Computed values

CaPdBN (space group #129), hole-type charge carriers by r²SCAN with spin–orbit coupling (remark: The undoped crystal's own electrons and holes change the coefficient by 10 μV/K or more up to 10²⁰ per cm³ at 300 K, up to 10²¹ at 600 K and up to 10²¹ at 900 K, and the second set's often at heavier doping and lower temperature too. Those values, of which some even have their sign reversed, hang on the overlap, and on giving electrons and holes the same relaxation time. r2SCAN can close a real gap. HSE06 gives these bands no gap) => maximum PF/τ at 300 K 12 ×10¹⁰ W/(m K² s), maximum PF/τ at 600 K 32 ×10¹⁰ W/(m K² s), maximum PF/τ at 900 K 37 ×10¹⁰ W/(m K² s)
ordered Ga0.5Al0.5BO3 (space group #148), CB electrons by HSE06 with spin–orbit coupling => maximum PF/τ at 300 K 7.4 ×10¹⁰ W/(m K² s), maximum PF/τ at 600 K 18 ×10¹⁰ W/(m K² s), maximum PF/τ at 900 K 29 ×10¹⁰ W/(m K² s)
LiPF6 (lithium hexafluorophosphate) (space group #148), hole-type charge carriers by r²SCAN with spin–orbit coupling (remark: The holes are so heavy that they may hop rather than move in bands, which the calculation assumes) => maximum PF/τ at 300 K 8.9 ×10¹⁰ W/(m K² s), maximum PF/τ at 600 K 6.7 ×10¹⁰ W/(m K² s), maximum PF/τ at 900 K 5.3 ×10¹⁰ W/(m K² s)
perovskite SrBiO3, CB electrons by HSE06 with spin–orbit coupling => maximum PF/τ at 300 K 5.9 ×10¹⁰ W/(m K² s), maximum PF/τ at 600 K 21 ×10¹⁰ W/(m K² s), maximum PF/τ at 900 K 40 ×10¹⁰ W/(m K² s)